Computed values

We ran r2SCAN+rVV10 on a surface W atom (bonded to 10 W, and to Cl and W of the adsorbate; 0.1 Å above the adsorbate-free surface's top heavy atom; one of 4 alike) beside reacted WCl6 (split into Cl4W (on W) and 2 × Cl (on W)) on uncovered (110) face of tungsten (surface concentration Γ = 0.88 nm⁻²) (remark: other products may be lower) and found that its length of the shortest tungsten–tungsten bond is 2.69 Å, its d$_{max}$(W–W) is 3.19 Å, its W–Cl bond length to the adsorbate is 2.56 Å and its W–W bond length to the adsorbate is 2.95 Å. When a C atom (bonded to 4 Si at 1.85 to 1.94 Å; 3.1 Å from the defect's centre; 3.8 Å into the 4H-SiC from the interface) at a C vacancy (charge +2; 6.9 Å into the 4H-SiC from the interface) in a stack of SiO$_2$/4H-SiC(11$\bar{2}$0) is calculated with HSE06 (remark: one small model of the interface), the IAO partial charge on C in the ground state is -1.03 e. When Ti on Hf's site next to interstitial N in monoclinic HfO2 [P21/c] (charge 0, spin 1/2, about C1 symmetry, nucleus: Ti with 7 O at 1.94 to 2.54 Å and 1 N at 2.04 Å, part of the defect, 2.04 Å from the atom with the most spin) is calculated with r2SCAN on HSE06 geometries (remark: not checked against measurements; this charge is never the stable one), the C$_Q$(⁴⁷Ti) is 40.0 MHz. When the decomposition of SiI$_3$OH* to SiI$_3$* + OH* on the Si-terminated (10$\bar{1}$1) facet of hexagonal-phase MoSi$_2$ is calculated with rev-vdW-DF2 (remark: not checked against measurements; the surface itself rearranges; an adsorbate has partly split), the reaction energy for separately adsorbed reactants and products is -1.13 eV. When polar orthorhombic (Pca21) ZrO$_2$ with La on 3.12% of the cation sites and H on 1.56% of the anion sites (stress-free cell, one SQS of composition Zr$_{31}$LaO$_{63}$H, uniform +P to -P reversal, polar ↔ spacer layers) is calculated with r²SCAN (remark: the same calculation in r2SCAN+rVV10 missed its lab check; real films switch at far lower fields), the intrinsic coercive field from the maximum slope of the switching path, forward is 10.2 MV/cm and the intrinsic coercive field from the maximum slope of the switching path, backward is 8.7 MV/cm. When a pair made of a P atom occupying a Si lattice site and a Sn atom occupying a Si lattice site in quartz (SiO$_2$) [P3$_2$21, trigonal] (charge-state-specific ground-state geometry) is calculated with r²SCAN (remark: not checked against measurements), the lowest of the three principal elastic dipole components, charge +1, Fermi level pinned to the VBM (positive = lattice dilation) is -3.8 eV, the elastic dipole tensor, middle principal component, q = +1, E$_F$ at VBM, positive if the defect expands the lattice is 2.5 eV and the largest principal elastic dipole component, q = +1, Fermi level referenced to and set at the VBM (positive sign for lattice dilation) is 3.8 eV. When the reaction Zn(C2H5)2(g) → ZnC2H5* + C2H5* (dissociative adsorption) at the two atoms of one dimer (bare As and bare As) on clean InAs(001)(2×4)-β2 (for a top dimer in a 2.96 nm² periodic cell) is calculated with HSE06-D3(BJ)//r2SCAN+rVV10 (remark: r2SCAN+rVV10 missed its lab check on barriers; a lower path may exist), the activation barrier relative to the adsorbed state is 1.53 eV, the transition-state energy relative to the separated reactants is 0.68 eV, the ΔE‡_rev is 2.39 eV and the overall kinetic barrier (largest cumulative energy climb between any state and a later one) is 1.53 eV. When CHCHN adsorbed on the Co/Si-terminated CoSi$_2$(110) surface is calculated with rev-vdW-DF2 (remark: this method missed its lab check), the E$_f$ [CH$_4$(g)/NH$_3$(g)/H$_2$(g) reference] is 1.89 eV. When the reaction Zr(N2H4)* + 4 F* → ZrF4(N2H4)(g) at the added Zr atom (originally bonded to 6 F) on β-ZrF$_4$(100) with one ZrF$_4$ adunit (A = 1.54 nm² per surface cell) is calculated with ωB97M-V//r2SCAN+rVV10 (remark: not checked against measurements), the energy to desorb the etch product is 3.19 eV. We ran DD-RSH-CAM on interstitial Pd in tetragonal BaTiO3 [P4mm] (remark: the perfect host is probably unstable at 0 K; a lower state may be missing; this method missed its lab check on levels) and found that its zero-phonon energy for hole capture at a centre of charge +1 is 3.40 eV, its Franck–Condon relaxation energy on hole trapping by the +1 charge state is 1.42 eV, its average vibrational quantum for hole capture by a center of charge +1 is 65 meV, its lower bound on the Huang–Rhys factor S for hole capture in charge state +1 is 21.9, its classical barrier for nonradiative hole capture in charge state +1 is 0.69 eV and its vertical emission energy for radiative hole capture by the +1 state is 1.98 eV. When the reaction SiH3CH3(g) → SiH2CH3* + H* (dissociative adsorption; SiH2CH3 goes to the C atom and H to the Si atom) at two bonded surface atoms (bare Si and bare C) on otherwise H-capped (11$\bar{2}$0) surface of the 4H polytype of SiC (lateral cell size 1.07 nm²) is calculated with HSE06-D3(BJ)//r2SCAN+rVV10 (remark: its k-points omit Γ, so the gap may be too wide), the computed electronic gap of the thin slab model with its surface states prior to the reaction step is 2.69 eV, the E$_{HOMO}$ (slab, vs. vacuum, before reaction) is -5.43 eV, the lowest unoccupied orbital energy of the unreacted slab on the vacuum scale is -2.74 eV, the computed thin-slab band gap including surface states at the transition state is 3.17 eV and the computed electronic gap of the thin slab model with its surface states after reaction and before any product desorbs is 4.53 eV. When silicon–carbon bond rupture by F⁻ together with NH$_4$⁺ in water for the Si(OH)$_2$F–CH$_3$ cluster representing a low-k organosilicate (extra explicit H2O: 3, etchant: 1 mol/L, preassociated, mechanism: associative) is calculated with LC-ωPBE-D3(BJ)/SMD//B3LYP-D4 (remark: this method missed its lab check), the reactant-complex free energy at 25 °C, referenced to the free reactants is 12.6 kJ/mol, the Gibbs energy of activation Δ‡G for TS1 measured from the isolated reactants (formation of the Si-F bond, 25 °C) is 40.3 kJ/mol, the Gibbs free energy change for forming the intermediate adduct from the separated reactants at 25 °C is 27.4 kJ/mol, the G$_{rel}$(TS2) at 25 °C (Si–C bond rupture and H transfer, separated reactants = 0) is 180.6 kJ/mol and the product-complex free energy at 25 °C, referenced to the free reactants is -79.0 kJ/mol.